| crystal | space group | case | method | result |
|---|---|---|---|---|
| Al1 In1 N2(11-20) surface | R3m | slab thickness = 9.9 Å | LDA | valence band maximum below the vacuum level 5.44 eV |
| Heusler MnNi2Sn(110) surface | - | slab thickness = 4.2 Å | r2SCAN | electron work function 4.41 eV |